At the RPBE on rescaled rev-vdW-DF2 geometries level, substitutional Mo at the Ir site 0.6 Å below the Si-terminated IrSi(011) surface (indices refer to a cell with b < a < c) (remark: the same calculation in rev-vdW-DF2 missed its lab check on pure metals) shows a substitution energy (Mo taken from solid Mo, Ir returned to solid Ir) of 1.65 eV and a segregation energy (from the like site 3.5 Å deep, negative if this site is favored) of 0.33 eV.

At the RPBE on rescaled rev-vdW-DF2 geometries level, Ni/Si-terminated NiSi(111) with one Si atom in the outermost plane replaced by Pt (lattice parameters b < a < c, Pt moves off the lattice site on relaxation) (remark: the same calculation in rev-vdW-DF2 missed its lab check on pure metals; a host atom moved far off its site; metastable, as a structure with a displaced host atom lies lower) shows a substitution energy (Pt taken from solid Pt, Si returned to solid Si) of 0.37 eV and a segregation energy (from the like site 4.9 Å deep, negative if this site is favored) of -0.86 eV.